crystal; space group; theory; result
CsNaMgO2; C2/c; DFT-r2SCAN; mean interatomic distance between magnesium and its 4 nearest neighbouring atoms 2.008 angstrom
ordered Mg₀.₅Zn₀.₅S; Cm; DFT-r2SCAN; mean interatomic distance between magnesium and its 4 nearest neighbouring atoms 2.439 angstrom
Cd₄Mg₂Se₅Te; Cm; DFT-HSE06; mean interatomic distance between magnesium and its 4 nearest neighbouring atoms 2.652 angstrom
MgZnSi2P4; Cm; DFT-HSE06; "mean interatomic distance between magnesium and its 4 nearest neighbouring atoms 2.484 angstrom; mean interatomic distance between zinc and its 4 nearest neighbouring atoms 2.402 angstrom"
ordered MgS₀.₅Se₀.₂₅Te₀.₂₅; Pm; DFT-r2SCAN; mean interatomic distance between magnesium and its 4 nearest neighbouring atoms 2.573 angstrom
Mg₂Cd₃ZnO₆; C2; DFT-HSE06; "mean interatomic distance between magnesium and its 4 nearest neighbouring atoms 1.983 angstrom; mean interatomic distance between cadmium and its 4 nearest neighbouring atoms 2.187 angstrom"
ordered Cd₀.₅Mg₀.₅S₀.₅Se₀.₅; Pm; DFT-r2SCAN; mean interatomic distance between magnesium and its 4 nearest neighbouring atoms 2.520 angstrom
MgZn2In2Se6; P1; DFT-PBEsol; mean interatomic distance between magnesium and its 4 nearest neighbouring atoms 2.579 angstrom
Cd₂MgZn₃S₂Se₄; P1; DFT-HSE06; mean interatomic distance between magnesium and its 4 nearest neighbouring atoms 2.529 angstrom
MgZn₅Se₆; Cm; DFT-r2SCAN; "mean interatomic distance between magnesium and its 4 nearest neighbouring atoms 2.538 angstrom; mean interatomic distance between zinc and its 4 nearest neighbouring atoms 2.462 angstrom"
Ca₂MgSe₃; Cc; DFT-r2SCAN; "mean interatomic distance between magnesium and its 4 nearest neighbouring atoms 2.594 angstrom; mean interatomic distance between calcium and its 4 nearest neighbouring atoms 2.835 angstrom"
Mg3CdHg2Se2Te4; P1; DFT-HSE06; mean interatomic distance between magnesium and its 4 nearest neighbouring atoms 2.717 angstrom
Cd₂MgZn₃Te₆; P1; DFT-PBEsol; mean interatomic distance between magnesium and its 4 nearest neighbouring atoms 2.767 angstrom
SrMg₃Ga; Cmcm; DFT-r2SCAN; mean interatomic distance between magnesium and its 4 nearest neighbouring atoms 2.925 angstrom
MgCd₅Te₆; Pm; DFT-HSE06; "mean interatomic distance between magnesium and its 4 nearest neighbouring atoms 2.805 angstrom; mean interatomic distance between cadmium and its 4 nearest neighbouring atoms 2.841 angstrom"